[HSE06] La2Rh2Pd (Immm), (100) facet, 6.9 Å film: calculated energy gap = 0.00 eV